Simulation summary

hydroxylated α-Al2O3(0001), with 15.3 bridging OH per nm², surface O atom (bonded to H and 2 Al, and to Ru of the adsorbate; donating 2 H bonds to O; 0.1 Å above the adsorbate-free surface's top heavy atom) beside the adsorbed product of the step Ru(dmbd)(CO)3 → Ru(dmbd)(CO)2* + CO (dmbd = 2,3-dimethylbutadiene), coverage 0.73 per nm²; HSE06 ΔSCF on r2SCAN+rVV10 geometries (remark: its lab check passed, but had no case like this; the product may have lower forms); O 1s XPS binding energy referred to the vacuum level of the surface before adsorption and calibrated to a single measured peak: 535.63 eV; O 1s relative binding energy (substrate line set to zero): 1.47 eV
α-cristobalite SiO2(101) with 4.9 single silanols per nm², O atom (in C2H6InO3; bonded to C and O) of the adsorbed product of the step O-InMe2* + O3 → O-InMe(CH2-OOOH)* (earlier: InMe3 binds at O-H and loses Me as CH4), coverage 0.61 per nm²; HSE06 ΔSCF on r2SCAN+rVV10 geometries (remark: its lab check passed, but had no case like this; the product may have lower forms); O 1s XPS binding energy referred to the vacuum level of the surface before adsorption and calibrated to a single measured peak: 539.30 eV; O 1s relative binding energy (substrate line set to zero): 1.35 eV
hydroxylated monoclinic HfO2(-111) surface (2.3 terminal OH/nm², 2.3 bridging OH/nm²), surface O atom (bonded to 2 H and Hf; donating an H bond to O; 0.1 Å above the adsorbate-free surface's top heavy atom) beside reacted HCl (split into Cl (on Hf) and H (on O)), adsorbate coverage of 0.76 per nm²; HSE06 ΔSCF on r2SCAN+rVV10 geometries (remark: its lab check passed, but had no case like this; other products may be lower); O 1s XPS binding energy referred to the vacuum level of the surface before adsorption and calibrated to a single measured peak: 538.79 eV; O 1s relative binding energy (substrate line set to zero): 3.59 eV
amorphous SiO2 between Mo(110) electrodes with 1.8 more O per nm², O atom (bonded to 2 Si at 1.62 to 1.63 Å with an angle of 126°; 4.2 Å into the amorphous SiO2 from the electrode's outer plane) in a stack; r2SCAN ΔSCF (remark: atoms' shifts narrowly missed their lab check; one small model of the interface; the stack has a lower, rebuilt form; the oxide's binding energies are probably too high); E_B(O 1s) relative to E_F, calibrated to one measured peak: 532.48 eV
gaseous tert-butanol (tBuOH), O atom (bonded to H and C), gas phase, single molecule; PBEsol ΔSCF on r2SCAN+rVV10 geometries; E_B(O 1s) (E_vac = 0, calibrated to one experimental line): 538.34 eV; O 1s core-level shift with respect to O bound to 2 H atoms in gaseous H2O: -1.56 eV
fluorinated anatase TiO2(001), with 4.7 terminal F per nm², surface O atom (bonded to 2 Ti; 0.9 Å below the surface's top heavy atom; one of 6 alike); PBEsol ΔSCF on r2SCAN+rVV10 geometries (remark: its lab check passed, but had no case like this; the real surface's full reconstruction is left out); E_B(O 1s) (E_vac = 0, calibrated to one experimental line): 536.76 eV; O 1s relative binding energy (substrate line set to zero): 0.16 eV
bare NiAl (110) substrate, O atom (bonded to H and C, and to Al of the surface) of intact adsorbed CF3COOH, adsorbate coverage of 1.08 per nm²; r2SCAN ΔSCF on r2SCAN+rVV10 geometries (remark: its lab check passed, but had no case like this); E_B(O 1s) (E_F = 0, calibrated to one experimental line): 532.94 eV
MIM structure with a monoclinic ZrO2(010) dielectric, TiN(001) electrodes and 5.5 × 10¹⁴ cm⁻² of excess O, O atom (bonded to 1 Ti at 1.77 Å and 1 Zr at 1.99 Å with an angle of 143°; 3.9 Å from the defect's centre; 1.8 Å into the monoclinic ZrO2(010) from the electrode's outer plane) at Al on Zr's site (3.4 Å into the monoclinic ZrO2(010) from the electrode's outer plane) in a stack; r2SCAN ΔSCF (remark: atoms' shifts narrowly missed their lab check; one small model of the interface; includes a wider rearrangement of the stack; atoms move off their sites; the oxide's binding energies are probably too high); E_B(O 1s) relative to E_F, calibrated to one measured peak: 529.61 eV
nitrided SiO2 on the polar faces of 4H-SiC, mean line of the regular O atoms inside the amorphous SiO2 in a stack; HSE06 ΔSCF (remark: one small model of the interface); O 1s binding energy relative to the 4H-SiC valence band maximum, calibrated to one measured line: 530.86 eV
0.5 ML O(3-fold hollow)/Mo(110)-(2×1), surface O atom (bonded to 3 Mo, and to Si of the adsorbate; 0.3 Å above the adsorbate-free surface's top heavy atom; one of 2 alike) beside reacted SiH2I2 (split into SiH2 (on O) and 2 × I (on Mo)), adsorbate coverage of 0.89 per nm²; RPBE ΔSCF on r2SCAN+rVV10 geometries (remark: its lab check passed, but had no case like this; other products may be lower); E_B(O 1s) (E_F = 0, calibrated to one experimental line): 531.50 eV
(0001) face of ruthenium with 25% of its hcp hollows filled by oxygen in a 2×2 superstructure, O atom (bonded to Mo, and to 2 Ru of the surface) of intact adsorbed MoO2Cl2, adsorbate coverage of 0.99 per nm²; RPBE ΔSCF on r2SCAN+rVV10 geometries (remark: its lab check passed, but had no case like this; at best metastable, as a reacted form is lower); E_B(O 1s) (E_F = 0, calibrated to one experimental line): 529.89 eV
hydroxylated wurtzite ZnO(0001), with 5.6 bridging OH per nm², O atom (in C2H6GaO; bonded to H and Ga, and to Zn of the surface) of the adsorbed product of the step O-GaEt2* + H2O → O-GaEt(OH)* + C2H6 (earlier: GaEt3 binds at O-H and loses Et as C2H6), coverage 0.92 per nm²; HSE06 ΔSCF on r2SCAN+rVV10 geometries (remark: its lab check passed, but had no case like this; the slab has an unscreened polarization field; the slab's own field lowers the top's lines by roughly 0.2 eV against the substrate's; the product may have lower forms); O 1s XPS binding energy referred to the vacuum level of the surface before adsorption and calibrated to a single measured peak: 534.94 eV; O 1s relative binding energy (substrate line set to zero): 1.83 eV
hydrogen-passivated Si(100)-2×1 surface with a single H on every dimer atom, O atom (in C4H9O; bonded to C, and to Si of the surface) of reacted butanal (turned into C4H9O (with H from the slab, on Si)), adsorbate coverage of 0.85 per nm²; HSE06 ΔSCF on r2SCAN+rVV10 geometries (remark: other products may be lower); O 1s XPS binding energy referred to the vacuum level of the surface before adsorption and calibrated to a single measured peak: 536.11 eV
TiN(001)/a-SiO2/TiN(001) MIM structure with 1.7 added oxygen atoms per nm², added O atom (bonded to 1 Si at 1.71 Å and 1 Ti at 1.78 Å with an angle of 110°; 2.0 Å into the amorphous SiO2 from the electrode's outer plane) at interstitial O (2.0 Å into the amorphous SiO2 from the electrode's outer plane) in a stack; r2SCAN ΔSCF (remark: atoms' shifts narrowly missed their lab check; one small model of the interface; the oxide's binding energies are probably too high); E_B(O 1s) relative to E_F, calibrated to one measured peak: 529.90 eV
amorphous InGaZnO4 with 6.9 OH per nm², O atom (in AlClHO; bonded to H and Al, and to Zn of the surface) of the adsorbed product of the step O-AlCl2* + H2O → O-AlCl(OH)* + HCl (earlier: AlCl3 monomer binds at O-H and loses Cl as HCl), coverage 0.86 per nm²; r2SCAN ΔSCF on r2SCAN+rVV10 geometries (remark: its lab check passed, but had no case like this; one small patch, and a learned potential made the glass; the surface is metastable, as it has a lower form; the product may have lower forms); O 1s XPS binding energy referred to the vacuum level of the surface before adsorption and calibrated to a single measured peak: 536.67 eV; O 1s relative binding energy (substrate line set to zero): 2.13 eV; O 1s initial-state shift vs. the substrate line: 0.48 eV; O 1s XPS shift due to final-state effects, measured from the substrate's own peak: 1.65 eV
Ir(111)-(2×2) with 0.25 ML of O in fcc sites, surface O atom (bonded to 3 Ir, and to Al of the adsorbate; 0.1 Å above the adsorbate-free surface's top heavy atom) beside intact adsorbed AlEt3, adsorbate coverage of 0.98 per nm²; r2SCAN ΔSCF on r2SCAN+rVV10 geometries (remark: its lab check passed, but had no case like this; at best metastable, as a reacted form is lower); E_B(O 1s) (E_F = 0, calibrated to one experimental line): 530.57 eV
uncovered (111) face of copper, O atom (bonded to H and C, and to Cu of the surface) of intact adsorbed BuOH, adsorbate coverage of 1.14 per nm²; PBEsol ΔSCF on r2SCAN+rVV10 geometries (remark: its lab check passed, but had no case like this); E_B(O 1s) (E_F = 0, calibrated to one experimental line): 532.83 eV
bare MgO (100) substrate, surface O atom (bonded to 4 Mg, and to Zr of the adsorbate; 0.6 Å above the adsorbate-free surface's top heavy atom) beside intact adsorbed ZrCp(NMe2)3, adsorbate coverage of 0.71 per nm²; r2SCAN ΔSCF on r2SCAN+rVV10 geometries (remark: its lab check passed, but had no case like this; a bond of the surface opens); O 1s XPS binding energy referred to the vacuum level of the surface before adsorption and calibrated to a single measured peak: 533.94 eV; O 1s relative binding energy (substrate line set to zero): 0.07 eV; O 1s initial-state shift vs. the substrate line: 0.78 eV; O 1s XPS shift due to final-state effects, measured from the substrate's own peak: -0.71 eV
Mo(110)/a-Al2O3/Mo(110), O atom (bonded to 1 Al at 1.81 Å and 3 Mo at 2.09 to 2.15 Å; 1.3 Å outside the electrode's outer plane) in a stack; r2SCAN ΔSCF (remark: atoms' shifts narrowly missed their lab check; one small model of the interface; the stack has a lower, rebuilt form; the oxide's binding energies are probably too high); E_B(O 1s) relative to E_F, calibrated to one measured peak: 531.12 eV
amorphous HfO2 between TiN(001) electrodes, mean line of the regular O atoms 3 to 5.5 Å from the metal in the amorphous HfO2 in a stack; LAK ΔSCF on r2SCAN geometries (remark: one small model of the interface; the stack has a lower, rebuilt form; the oxide's binding energies are probably too high); E_B(O 1s) relative to E_F, calibrated to one measured peak: 531.43 eV
β-Si3N4(0001) with 6.0 OH and 6.0 NH per nm², surface O atom (bonded to Si, and to Hf of the adsorbate; accepting an H bond from N; 0.1 Å above the adsorbate-free surface's top heavy atom) beside reacted Hf(NMe2)4 (turned into C8H25HfN4 (with H from the slab, on O)), coverage 0.67 per nm²; PBEsol ΔSCF on r2SCAN+rVV10 geometries (remark: its lab check passed, but had no case like this; the surface is metastable, as it has a lower form; other products may be lower); O 1s XPS binding energy referred to the vacuum level of the surface before adsorption and calibrated to a single measured peak: 535.82 eV
bare W(110), O atom (bonded to N, and to W of the surface) of intact adsorbed NO, coverage 0.88 per nm²; RPBE ΔSCF on r2SCAN+rVV10 geometries (remark: its lab check passed, but had no case like this; at best metastable, as a reacted form is lower); E_B(O 1s) (E_F = 0, calibrated to one experimental line): 530.83 eV
clean m-ZrO2(-111), surface O atom (bonded to 2 Zr, and to Si of the adsorbate; 0.1 Å above the adsorbate-free surface's top heavy atom) beside reacted trisilylamine (split into SiH3 (on O) and H6NSi2 (on Zr)), adsorbate coverage of 0.75 per nm²; HSE06 ΔSCF on r2SCAN+rVV10 geometries (remark: its lab check passed, but had no case like this; other products may be lower); O 1s XPS binding energy referred to the vacuum level of the surface before adsorption and calibrated to a single measured peak: 536.29 eV; O 1s relative binding energy (substrate line set to zero): 1.11 eV